First-principles data

Ti5NbC3N3 [P3m1], P substituting for N (site 3 of 3), 1 in 12 | DFT-HSE06 | density of electronic states g(E) within roughly 0.4 eV on either side of the Fermi level: 0.276 states/eV per atom
Fe5Ni4Ir2Ga [P1] | DFT-r2SCAN | density of electronic states g(E) within roughly 0.4 eV on either side of the Fermi level: 0.554 states/eV per atom | spin polarization near the Fermi level: -44.72 % | max. atomic spin moment ms: 3.171 μ_B
RuCr2 [Fd-3m, #227], neutral vacancy on the ruthenium sublattice (V_Ru), 24 atoms per supercell | DFT-PBEsol | density of electronic states g(E) within roughly 0.4 eV on either side of the Fermi level: 0.905 states/eV per atom
W2Nb2S5Te3 [Cm, #8], chlorine on the sulfur site (Cl_S) (site 2 of 5), on 1 of 10 sublattice sites | DFT (LDA) (remark: doubtful: the cells may differ in a second way, such as a distortion that only some of them made, so their differences needn't come from the stated change) | density of electronic states g(E) within roughly 0.4 eV on either side of the Fermi level: 0.374 states/eV per atom
Pt2YLa2 [P4/mbm, #127] | DFT-PBEsol | density of electronic states g(E) within roughly 0.4 eV on either side of the Fermi level: 0.932 states/eV per atom
NiAs-type SnIr [P63/mmc, #194], manganese on the iridium site (Mn_Ir), with 16.7% manganese | DFT-HSE06 | density of electronic states g(E) within roughly 0.4 eV on either side of the Fermi level: 0.355 states/eV per atom | spin polarization near the Fermi level: -11.84 % | net spin magnetization integrated over the cell: 4.318 μ_B | max. atomic spin moment ms: 4.329 μ_B
In3Au4Sb [I4/mmm, #139], aluminum on the indium site (Al_In) (site 1 of 2), on 1 of 12 sublattice sites | TM (remark: doubtful) | density of electronic states g(E) within roughly 0.4 eV on either side of the Fermi level: 0.345 states/eV per atom
Ga2Ru2Sc [P4/mbm, #127], germanium on the gallium site (Ge_Ga), on 1 of 12 sublattice sites | DFT-r2SCAN | density of electronic states g(E) within roughly 0.4 eV on either side of the Fermi level: 0.401 states/eV per atom
BiSn3Cu4 [Pmm2, #25], antimony on the tin site (Sb_Sn) (site 3 of 3), with 16.7% antimony | DFT-HSE06 | density of electronic states g(E) within roughly 0.4 eV on either side of the Fermi level: 0.305 states/eV per atom
tau-AlMn, palladium on the aluminum site (Pd_Al), on 1 of 16 sublattice sites | DFT-r2SCAN | density of electronic states g(E) within roughly 0.4 eV on either side of the Fermi level: 0.550 states/eV per atom | spin polarization near the Fermi level: -38.97 % | net spin magnetization integrated over the cell: 44.96 μ_B | max. atomic spin moment ms: 3.064 μ_B
IrCoTi2Ge2 [Pmc21, #26] | MS0 | density of electronic states g(E) within roughly 0.4 eV on either side of the Fermi level: 0.671 states/eV per atom
Al3Ni2Pt [Pmmm, #47], silicon on the aluminum site (Si_Al) (next to 6 Al, 6 Ni and 2 Pt), on 1 of 12 sublattice sites | HISS | density of electronic states g(E) within roughly 0.4 eV on either side of the Fermi level: 0.266 states/eV per atom
MgV2O4 [I41/amd], Cu substituting for Mg, 1 in 4 | DFT-PBEsol (remark: not the ground state) | density of electronic states g(E) within roughly 0.4 eV on either side of the Fermi level: 0.671 states/eV per atom | spin polarization near the Fermi level: 72.81 % | net spin magnetization integrated over the cell: 14.11 μ_B | max. atomic spin moment ms: 1.402 μ_B
Al6Ag6La [C2/m, #12], neutral vacancy on the aluminum sublattice (V_Al) (site 2 of 2), 26 atoms per supercell | DFT-r2SCAN | density of electronic states g(E) within roughly 0.4 eV on either side of the Fermi level: 0.319 states/eV per atom
PdSi2P3 [Imm2, #44], sulfur on the phosphorus site (S_P) (next to 2 Pd and 2 Si), on 1 of 15 sublattice sites | DFT-HSE06 (remark: doubtful: the average over energy may be far from the value at the Fermi level itself, and can even change the other way) | density of electronic states g(E) within roughly 0.4 eV on either side of the Fermi level: 0.071 states/eV per atom
NiAu4Cu2 [I4/mmm], neutral Ni vacancy, 28-atom cell | OFR2 (remark: doubtful: the average over energy may be far from the value at the Fermi level itself, and can even change the other way) | density of electronic states g(E) within roughly 0.4 eV on either side of the Fermi level: 0.429 states/eV per atom
Sc8CN3 [R-3m, #166] | DFT (LDA) | density of electronic states g(E) within roughly 0.4 eV on either side of the Fermi level: 0.734 states/eV per atom
Mg5Sb [Cmmm, #65], lithium on the magnesium site (Li_Mg) (site 2 of 3), on 1 of 30 sublattice sites | HSE12s | density of electronic states g(E) within roughly 0.4 eV on either side of the Fermi level: 0.345 states/eV per atom
TaZr3Mg5 [Imm2, #44] | SG4 | density of electronic states g(E) within roughly 0.4 eV on either side of the Fermi level: 0.710 states/eV per atom | Mg5Zr4–Mg5Ta4 mixing energy (I4/mmm endmembers as reference): 11.53 meV per atom
AuRu2Sc3 [P4/mmm, #123], neutral gold antisite on the ruthenium site (Au_Ru), 24 atoms per supercell | HSE12s | density of electronic states g(E) within roughly 0.4 eV on either side of the Fermi level: 0.378 states/eV per atom
AlNb2C MAX phase, arsenic on the niobium site (As_Nb), on 1 of 16 sublattice sites | DFT-HSE06 | density of electronic states g(E) within roughly 0.4 eV on either side of the Fermi level: 0.297 states/eV per atom
Cu3Zn [I4/mmm], Au substituting for Cu (site 2 of 2), 1 in 24 | DFT-r2SCAN | density of electronic states g(E) within roughly 0.4 eV on either side of the Fermi level: 0.264 states/eV per atom
LaAg4Zn [F-43m], Zr substituting for La, 1 in 4 | DFT-r2SCAN | density of electronic states g(E) within roughly 0.4 eV on either side of the Fermi level: 0.442 states/eV per atom
Zr4AuC2As [P-6m2] | r²SCAN+SOC | density of electronic states g(E) within roughly 0.4 eV on either side of the Fermi level: 0.467 states/eV per atom
WTiCrN3 [P3m1, #156], neutral oxygen interstitial (O_i), 24 atoms per supercell | DFT-PBEsol (remark: doubtful) | density of electronic states g(E) within roughly 0.4 eV on either side of the Fermi level: 0.489 states/eV per atom | spin polarization near the Fermi level: 4.92 % | net spin magnetization integrated over the cell: 1.136 μ_B | max. atomic spin moment ms: 1.025 μ_B
TaW3S7Te [P3m1], Br substituting for S (site 4 of 7), 1 in 28 | r²SCAN+D3(BJ) | density of electronic states g(E) within roughly 0.4 eV on either side of the Fermi level: 0.274 states/eV per atom
SnPt6Nb [P4/mmm, #123] | DFT-r2SCAN | density of electronic states g(E) within roughly 0.4 eV on either side of the Fermi level: 0.572 states/eV per atom
Ag3CrS4 [I-42m, #121], neutral vacancy on the silver sublattice (V_Ag) (site 1 of 2), 32 atoms per supercell | TASK | density of electronic states g(E) within roughly 0.4 eV on either side of the Fermi level: 0.373 states/eV per atom | spin polarization near the Fermi level: 73.20 % | net spin magnetization integrated over the cell: 2.999 μ_B | max. atomic spin moment ms: 2.105 μ_B
NiNbHfSi2 [C2/m, #12] | r²SCAN+SOC | density of electronic states g(E) within roughly 0.4 eV on either side of the Fermi level: 0.478 states/eV per atom
MnHf6As2 [P-62m, #189] | DFT (LDA) | density of electronic states g(E) within roughly 0.4 eV on either side of the Fermi level: 0.919 states/eV per atom | spin polarization near the Fermi level: -0.24 % | max. atomic spin moment ms: 0.492 μ_B
Ta4Ti [R-3m, #166] | rev-vdW-DF2 | density of electronic states g(E) within roughly 0.4 eV on either side of the Fermi level: 1.504 states/eV per atom
TiSiGe [Pm] | SG4 (remark: doubtful: the average over energy may be far from the value at the Fermi level itself, and can even change the other way) | density of electronic states g(E) within roughly 0.4 eV on either side of the Fermi level: 0.316 states/eV per atom